compound	symmetry	system	method	remark	result
triniobium aluminide	Pm-3n	free-standing 1.5 nm thick (100) film, 11 atomic layers thick, two Al/Nb-terminated surfaces, T = 300 K, current parallel to the more resistive in-plane <100> axis	PBEsol + non-self-consistent spin-orbit coupling on rescaled r2SCAN geometries	not checked against measurements; functionals differ widely on its moments	ballistic conductance per width 7.47 G₀/nm; ballistic conductance per cross-sectional area 0.390 ×10¹⁵ S/m²; ratio to the bulk's ballistic conductance per area 0.432; ratio to the bulk's conductivity (at the same constant relaxation time) 0.238
amorphous ternary oxide containing indium and zinc in a mole ratio of 1 to 2	-	Zn atom (with a share of the trapped electrons; neighbours O at 1.99, 2.00 and 2.44 Å; nearest metal Zn at 2.41 Å; 1.46 Å from the defect) at an O vacancy with one H 2.9 Å away (charge -1; as H on metal; the missing O was bonded to 1 In and 3 Zn; the metals nearest to the vacant site are Zn at 1.5 Å, Zn at 1.6 Å, Zn at 1.9 Å, In at 2.7 Å and In at 2.9 Å)	LAK on r2SCAN geometries	such values missed their lab check; a learned potential made the glass; metals trap two of the electrons, and in HSE06 such forms are almost never as stable as charge +1	quadrupole coupling C_Q of ⁶⁷Zn 31.7 MHz; field-gradient asymmetry η 0.70
boron nitride	F-43m	O_N–V_N complex, charge +1, spin 1/2, about Cs symmetry, nucleus: B with 4 N at 1.55 to 1.57 Å, 2.61 Å from the atom with the most spin, mean of 2 alike	HSE	this charge is never the stable one	quadrupole coupling eQVzz/h of ¹¹B -0.15 MHz; net spin on the atom (in its Voronoi cell) 0.004 electrons; net s spin on the atom (in its PAW sphere) 0.001 electrons; net p spin on the atom (in its PAW sphere) 0.001 electrons
Mo(N(CH3)2)4 adsorbed on Si-terminated Mo5Si3(110)	-	-	detailed balance with unit sticking on rev-vdW-DF2	this method missed its lab check on binding energies; some starts fell apart, so it may be short-lived	log10 of the desorption rate constant in s⁻¹ (200 °C) -3.5; log10 of the desorption rate constant in s⁻¹ (300 °C) 0.8; log10 of the desorption rate constant in s⁻¹ (400 °C) 3.9
the aqueous cleavage of the Si-N bond of Si(NH2)(OH)2-NHSiH3 (a cluster model of silicon nitride) by water (helped by NH3)	-	3 further explicit waters, etchant at 1 mol/L, associative path	B3LYP-D4/C-PCM	this method missed its lab check; ωB97M-V's Si-N barriers are far below those from measured etch rates	Gibbs energy rise at 25 °C (between the two points that set ωB97M-V's barrier) 50.4 kJ/mol
Zn solutes at the symmetric Σ11 (332)[1-10] tilt boundary in fcc Cu	-	replacing Cu, 3.34 solute atoms per nm²	LAK + Landauer transport	the same calculation in r2SCAN missed its lab check on pure metals' clean boundaries; may not be converged	specific resistance added to the clean boundary's 0.005 fΩ m²; specific resistance 0.191 fΩ m²; mean electron reflection probability 17.7 %; Landauer conductance per area 0.9227 ×10¹⁵ S/m²
amorphous HfO₂ film on a monolayer of WSe₂	-	O atom (bonded to 3 Hf at 2.02 to 2.11 Å; 2.7 Å from the defect's centre; 4.5 Å into the amorphous HfO2 from the other interface) at interstitial H (charge +1; 6.7 Å into the amorphous HfO2 from the interface) in a stack	PBEsol ΔSCF on HSE06+D3(BJ) geometries	atoms' shifts narrowly missed their lab check; one small model of the interface; includes a wider rearrangement of the stack	core-level O 1s binding-energy shift (relative to the mean line inside the amorphous HfO2 without the defect) 0.00 eV; initial-state part of the O 1s shift (relative to the mean line inside the amorphous HfO2 without the defect) -0.10 eV; final-state (screening) part of the O 1s shift (relative to the mean line inside the amorphous HfO2 without the defect) 0.10 eV
Si3N4 on Si(001)	-	Si atom (bonded to 4 Si at 2.36 to 2.60 Å; 2.2 Å from the defect's centre; 7.9 Å into the Si from the other interface) at a Si vacancy (charge -2; 9.3 Å into the Si from the interface) in a stack	HSE	one small model of the interface	intrinsic-atomic-orbital (IAO) charge of Si (ground state) -0.10 e
reaction IrCp(CO)2* → IrCp(CO)* + CO* on Ir(211) precovered with 5.5 H per nm²	-	1.82 nm² of surface per periodic cell	optB88-vdW//rev-vdW-DF2	the same calculation in rev-vdW-DF2 missed its lab check on clean surfaces' barriers; an adsorbate's ring lies on the surface, and has nearly left its metal	activation barrier from the adsorbed reactant 0.05 eV
anatase (titanium dioxide)	-	Cr_Ti, charge +2, spin 1, about Cs symmetry, nucleus: Ti with 6 O at 1.86 to 2.02 Å, 3.0 Å from the atom with the most spin, mean of 2 alike	HSE	not checked against measurements; a lower, rearranged state exists; the ground state is unsure	quadrupole coupling eQVzz/h of ⁴⁷Ti 12.1 MHz; field-gradient asymmetry η 0.12
N₂H₄* dissociation to 2 NH₂* on Ru(10-15) with 1.8 ethylcyclopentadienyl (EtCp) per nm²	-	1.69 nm² of surface per periodic cell	rev-vdW-DF2	this method missed its lab check on clean surfaces' barriers; the clean surface's cell may differ in width	energy of the transition state less that on the clean surface, both relative to the gas 0.47 eV
uncovered (0001) face of cobalt	-	surface Co atom (bonded to 9 Co, and to O of the adsorbate; 0.1 Å above the adsorbate-free surface's top heavy atom; one of 2 alike) beside intact adsorbed butanal, surface coverage 1.19 nm⁻²	r2SCAN ΔSCF on r2SCAN+rVV10 geometries	its lab check passed, but had no case like this; about the mean of a spin-split line	core-level Co 2p3/2 binding-energy shift (relative to the substrate's own line) -0.05 eV; initial-state part of the Co 2p3/2 shift (relative to the substrate's own line) -0.11 eV; final-state (screening) part of the Co 2p3/2 shift (relative to the substrate's own line) 0.06 eV
monoclinic HfO2	P21/c	Ba on Hf's site next to W on Hf's site, charge -1, spin 1/2, about C1 symmetry, nucleus: Hf with 7 O at 2.06 to 2.19 Å, 3.24 Å from the atom with the most spin	PBEsol on HSE06 geometries	hardly checked against measurements for such a metal; the isotropic part lacks core polarization	isotropic ¹⁷⁷Hf hyperfine coupling a 40.8 MHz; axial ¹⁷⁷Hf hyperfine coupling b (A∥ = a + 2b) 1.45 MHz
hydroxylated (101) face of α-cristobalite SiO₂ with 4.9 OH nm⁻² present as single silanols	-	band of the twist of CH2 bonded to C and O (mixed with the rock of CH3 bonded to C; one mode per cell) at the reacting site after the step O-H* + SiMe3(OEt) → O-SiMe2(OEt)* + CH4, cell covering 1.6 square nanometres	rev-vdW-DF2	not checked against measurements; the product may have lower forms	infrared intensity (per cell, field normal to the surface) 0.0 km/mol
polar orthorhombic (Pca21) Hf₀.₅Zr₀.₅O₂ with N on 3.12% of the anion sites and compensating vacancies on 1.56% of the O sites	-	coherent with the (001) plane of the polar phase at -2% biaxial strain, in its own most stable orientation, one SQS supercell (Hf₁₆Zr₁₆O₆₁N₂)	GGA-PBEsol	not checked against measurements	energy relative to the polar Pca21 film -25.6 meV per formula unit
normal spinel magnesium aluminate	-	Pdᵢ	DD-RSH-CAM	a further charge may be stable; a lower state may be missing; this method missed its lab check	lowest stable charge -2 e
O2 adsorbed on bare Re(0001)	-	coverage 0.95 per nm², intact	vdW-DF2	at best metastable, as a reacted form is lower in r2SCAN+rVV10	shortest bond from adsorbate O to surface Re 1.83 Å
[Ga(NH₂OH)₂(H₂O)₄]³⁺ + NH₂OH ⇌ [Ga(NH₂OH)₃(H₂O)₃]³⁺ + H₂O in water	-	ligand, in any protonation state: hydroxylamine	PBE0-D3(BJ)/SMD//B3LYP-D4 with no outer waters	the same calculation in ωB97M-V/SMD missed its lab check; the method's mean absolute error on like measurements is 10.0 log units	log10 of the binding constant at 25 °C 5.6
6-cation-layer rutile (P42/mnm) GeO₂(110) slab in vacuum	-	bare 2×1 supercell of 36 Å² with 2 Al substituting for Ge and 1 O vacancy, dopants in cation layer 2 from the surface	PBEsol on r2SCAN+rVV10 geometries	not checked against measurements	solution energy (taking up corundum and giving off rutile GeO2) 0.528 eV per Al; change on doping in the vacuum-level step (face near the dopants minus far face) -2.01 eV
Fe_Ga-H complex near the a-SiO₂/a-InGaZnO₄ interface	-	2.6 angstroms inside the InGaZnO₄ (amorphous) from interface 1	TASK	one site in one model; shallow levels aren't counted	stable charge across the gap of amorphous InGaZnO4 1 e
B₂H₆ adsorbate on bixbyite In₂O₃(111) bearing 3.4 bridging F per nm² from fluorination	-	coverage 0.56 per nm², reacted: split into B2H5 (on O) and H (on O), 1 B-H bond opened	RPBE-D3//r2SCAN+rVV10	not checked against measurements; electrons probably enter the slab's conduction band, so it's sensitive to the cell and method; other products may be lower	reactive adsorption energy from the gas (negative if exothermic) -1.44 eV
iridium interstitial in amorphous CaMgSi₂O₆	-	charge state 0, ground-state site in each structural model, averaged over models	r²SCAN	a learned potential made the glass	Bader charge of Ir -0.29 e; net spin moment 1 μB
amorphous multicomponent oxide with In, Ga and Zn cations in a mole ratio of 1:1:2	-	Ga atom (bonded to 4 O; 3.98 Å from the defect) at interstitial H (charge +1; as a hydroxyl; nearest metals In at 2.7 Å, In at 2.8 Å, Zn at 2.9 Å, Zn at 2.9 Å and Ga at 3.1 Å)	r²SCAN	such values missed their lab check; a learned potential made the glass	quadrupole coupling C_Q of ⁷¹Ga -12.3 MHz; field-gradient asymmetry η 0.69
amorphous ternary oxide containing gallium and zinc in a mole ratio of 1 to 1	-	Zn atom (bonded to 4 O and 1 H; to 5 O without the defect; 1.78 Å from the defect) at an O vacancy holding one H (charge +1; as H on metal; the missing O was bonded to 1 Ga and 3 Zn; nearest metals Zn at 1.7 Å, Zn at 2.0 Å, Ga at 2.1 Å, Zn at 2.9 Å and Ga at 3.4 Å)	LAK on r2SCAN geometries	such values missed their lab check; a learned potential made the glass	quadrupole coupling C_Q of ⁶⁷Zn -17.3 MHz
polar orthorhombic (Pca21) Hf0.25Zr0.75O2 with La on 6.25% of the cation sites and compensating vacancies on 1.56% of the O sites	-	stress-free, one quasi-random Zr23Hf7La2O63 cell, single domain, axis 1 the long one and 3 along the polarization as counted from fluorite	HSE	not checked against measurements	piezoelectric constant d33 -1.7 pm/V; piezoelectric constant d31 -4.6 pm/V; piezoelectric constant d32 -2.7 pm/V; piezoelectric constant d15 -6.2 pm/V; piezoelectric constant d24 6.3 pm/V; piezoelectric constant d33,f of a clamped film (along c) -3.82 pm/V
gas-phase silylation Mo((CH3)3CN)2Cl2 + Si2H6 → Mo((CH3)3CN)2(SiH3)Cl + SiH3Cl	-	-	transition-state theory with Eckart tunneling on ωB97M-V//ωB97X-D3(BJ)	not checked against measurements	log10 of the rate constant in cm³ molecule⁻¹ s⁻¹ (100 °C, high-pressure limit) -32.7; log10 of the rate constant in cm³ molecule⁻¹ s⁻¹ (200 °C, high-pressure limit) -29.2; log10 of the rate constant in cm³ molecule⁻¹ s⁻¹ (300 °C, high-pressure limit) -26.8; log10 of the rate constant in cm³ molecule⁻¹ s⁻¹ (400 °C, high-pressure limit) -25.1
cubic yttrium oxide	Ia-3	Si_Y, at the Y site with 6 O neighbors (average distance 2.28 Å), spin moment 0 μB in the -1 charge state and 1 μB in the -2 charge state, with the -1 charge state in a metastable structure	r²SCAN	it has rearranged away from the named sites	mass-weighted displacement ΔQ between the charge states (-1/-2) 2.43 amu^½ Å; largest displacement of an atom between the charge states (-1/-2) 0.15 Å
bare silicon (001) wafer surface, 2×1 reconstructed	-	reaction PH2C(CH3)3(g) → PHC(CH3)3* + H* (dissociative adsorption) at facing atoms of two dimer rows (bare Si and bare Si), cell cross-section 2.36 nm² parallel to the surface	r2SCAN+rVV10	-	zero-point correction to the activation barrier (from the adsorbed state) -0.13 eV; zero-point correction to the transition-state energy (relative to the separated reactants) -0.08 eV; zero-point correction to the adsorption energy before reaction 0.04 eV
diamond (carbon)	-	Se_C, charge +1, spin 1/2, about Cs symmetry, nucleus: C with 3 C at 1.52 to 1.53 Å and 1 Se at 1.84 Å, 1.84 Å from the atom with the most spin	r2SCAN on HSE06 geometries	in a test radical the isotropic part was over 25% off the all-electron value	isotropic ¹³C hyperfine coupling a 69.8 MHz; axial ¹³C hyperfine coupling b (A∥ = a + 2b) 2.59 MHz
4H-SiC	P63mc	Mg on Si's site next to S on C's site, 4H polytype, charge 0, C3v symmetry, local vibrational mode: the 2nd highest of 3, mostly of atoms other than the defect's Mg, 2-fold degenerate, in a phonon gap	r²SCAN	its lab check passed, but had no case like this	isotope shift of the harmonic wavenumber (²⁶Mg in place of ²⁴Mg at the defect's Mg) -1.6 cm-1
pristine (10-10) surface of wurtzite ZnO	-	ordered monolayer of the sulfonic acid C18H38O3S (R-SO3H → RSO3* + H*, R = octadecyl, H* on a surface anion), 2.39 × 10¹⁴ molecules/cm², 2 per cell	rev-vdW-DF2	not checked against measurements	reaction energy per molecule (from the uncoated surface and the gas, negative if favourable) -4.08 eV; reaction energy per area (from the uncoated surface and the gas, negative if favourable) -9.7 eV/nm²
monoclinic ZrO2	P21/c	Ir on Zr's site, charge -2, spin 1/2, about C1 symmetry, nucleus: Zr with 7 O at 2.03 to 2.29 Å, 3.81 Å from the atom with the most spin	HSE	hardly checked against measurements for such a metal; this charge is never the stable one; the isotropic part lacks core polarization	axial ⁹¹Zr hyperfine coupling b (A∥ = a + 2b) -0.46 MHz